Simulation summary

Ni5Mn4Al6Ge3O24 in C2/m by r2SCAN meta-GGA -> maximum on-site magnetic moment 3.91 μB, magnetic polarization J 0.00 T, min(E_non-FM) − EFM -42 meV per magnetic atom
MoW2O7 in P-1 by r²SCAN+U+rVV10 -> maximum on-site magnetic moment 1.73 μB, magnetic polarization J 0.40 T, min(E_non-FM) − EFM 7 meV per magnetic atom
MoGa3Zn2O8 in P2221 by r2SCAN meta-GGA -> maximum on-site magnetic moment 1.16 μB, magnetic polarization J 0.00 T, min(E_non-FM) − EFM -216 meV per magnetic atom
Cu3VO6 in P-1 by HSE06 hybrid DFT -> maximum on-site magnetic moment 1.01 μB, magnetic polarization J 0.00 T, min(E_non-FM) − EFM -13 meV per magnetic atom
VCa4O5 in R-3m by r²SCANh -> maximum on-site magnetic moment 2.24 μB, magnetic polarization J 0.00 T, min(E_non-FM) − EFM -89 meV per magnetic atom
Cs3Fe3B4O12 in P-43m by r²SCAN+U (remark: the magnetic order is undecided) -> maximum on-site magnetic moment 3.82 μB, magnetic polarization J 0.13 T, min(E_non-FM) − EFM -21 meV per magnetic atom
Au2Cu2Mn4N in I4/mmm by r2SCAN meta-GGA -> maximum on-site magnetic moment 3.66 μB, magnetic polarization J 0.00 T, Fermi-level spin polarization magnitude 0.00 %, min(E_non-FM) − EFM -60 meV per magnetic atom
NiZnSb2O5 in P1 by r²SCAN+U+rVV10 -> maximum on-site magnetic moment 1.65 μB, magnetic polarization J 0.00 T, min(E_non-FM) − EFM -67 meV per magnetic atom
Ru2Zn2O5 in P1 by r2SCAN meta-GGA (remark: the magnetic order is undecided) -> maximum on-site magnetic moment 1.00 μB, magnetic polarization J 0.01 T, Fermi-level spin polarization magnitude 7 %
Co4BaN2 in P-1 by r2SCAN meta-GGA (remark: the magnetic order is undecided) -> maximum on-site magnetic moment 1.99 μB, magnetic polarization J 0.82 T, Fermi-level spin polarization magnitude 46 %, min(E_non-FM) − EFM 0.0 meV per magnetic atom
Cu5Co3 in P4/mmm by DFT (PBEsol) (remark: the magnetic order is undecided) -> maximum on-site magnetic moment 1.63 μB, magnetic polarization J 0.63 T, Fermi-level spin polarization magnitude 62 %, min(E_non-FM) − EFM 0.0 meV per magnetic atom
WMo2O7 in P4/mbm by r²SCAN+rVV10 (remark: the magnetic order is undecided) -> maximum on-site magnetic moment 0.40 μB, magnetic polarization J 0.05 T, Fermi-level spin polarization magnitude 15 %, min(E_non-FM) − EFM -18 meV per magnetic atom
SnMn3VTi in P3m1 by DFT (PBEsol) -> maximum on-site magnetic moment 1.35 μB, magnetic polarization J 0.30 T, Fermi-level spin polarization magnitude 100 %
Cu2MoO6 in P42/mnm by r2SCAN meta-GGA -> maximum on-site magnetic moment 0.93 μB, magnetic polarization J 0.00 T, min(E_non-FM) − EFM -107 meV per magnetic atom
Mo4Nb3Ba6O21 in R-3 by r2SCAN meta-GGA -> maximum on-site magnetic moment 1.05 μB, magnetic polarization J 0.00 T
AlOsO4 in P21/c by r2SCAN meta-GGA -> maximum on-site magnetic moment 0.81 μB, magnetic polarization J 0.00 T, min(E_non-FM) − EFM -103 meV per magnetic atom